Calculations on AgAu4Zn3 [I4/mmm] with DFT (r2SCAN) yield a mean Bader charge (Ag) of 0.15 e, a mean Bader charge (Au) of -0.50 e and a mean Bader charge (Zn) of 0.61 e. Calculations on Pd2ScO4 [I4_1/a] with DFT (r2SCAN) yield a states at the Fermi level per eV per atom of its element (Pd 4d) of 0.32, a states at the Fermi level per eV per atom of its element (Sc 3d) of 0.012 and a states at the Fermi level per eV per atom of its element (O 2p) of 0.073. Calculations on BeV2O6 [C2/c] with hybrid DFT (HSE06) yield a theoretical least direct gap of 4.08 eV and a theoretical band gap with spin-orbit coupling of 4.08 eV. With DFT (r2SCAN), we obtain for MgFe3Al9 [C2/m] a mean Bader basin volume (Mg) of 6.3 Å³, a mean Bader basin volume (Fe) of 23.6 Å³ and a mean Bader basin volume (Al) of 12.7 Å³.